Formula  Symmetry  Case  Functional  Calculated electronic band gap [eV]  experiment
MgLi2TiS4  I-42m  -  DD-r²SCANH  3.85  -
trigonal CuS  P3m1  -  HSE06  0.00  -
HfNbSe2Te2  C2/m  +1% biaxial strain in the (100) plane, other dimensions held  r²SCAN+rVV10  0.00  -
Ca4CdSn2  R-3m  at 4 GPa  r2SCAN  0.00  -
monoclinic ordered In0.125Al0.875As0.875P0.125  Cm  under 2 GPa  r2SCAN  1.62  -
Fe5Si7  I4mm  -  PBEsol  0.00  -
CdO  Fm-3m  -  vdW-DF2  0.00  optical gap 2.3 eV (undoped)
cubic Rb4MoS4  P-43m  -  AM05  0.24  -
orthorhombic ordered NiAl0.5In0.5  Pmma  shear strain of +3.6% between the [010] and [100] directions  r2SCAN  0.00  -
tetragonal Ta2Ir5RuGe4  I4/mmm  +1.6% (001) biaxial strain  HSE06  0.00  -
monoclinic Hf2ReS3Se3  Cm  +1% (001) biaxial strain, out-of-plane dimension fixed  r²SCAN+D3(BJ)  0.00  -
hexagonal Co3Cu  P63/mmc  -  PBEsol  0.00  -